DFT results

r²SCAN run on skutterudite iridium triarsenide, Co_Ir defect, 1 out of 8 finished: substitutional energy = 1.0 eV
GGA-PBEsol run on 4H-Ag [P63/mmc], Mg substituting for Ag (site 1 of 2), 1 in 48 finished: substitutional energy = -0.7 eV